N dangling bond bonded to two Si and one Ga, close to the interface of Si₃N₄ on polar GaN faces, interface 1, GaN (0001) (Ga face)/amorphous Si₃N₄, d = 1.3 Å into the Si₃N₄ by HSE06 hybrid DFT (remark: one site in one model; the carrier is trapped on other atoms nearby; this method missed its lab check) => ε(0/-1) − E_VBM, GaN 1.05 eV
V_O near the interfaces of SiO₂ on polar-terminated GaN, interface 2, GaN (000-1) (N face)/amorphous SiO₂, d = 1.4 Å into the SiO₂ by HISS (remark: one site in one model; one charge is only metastable; includes a wider rearrangement of the stack; the same calculation in HSE06 missed its lab check) => ε(+2/+1) − E_VBM, GaN 4.09 eV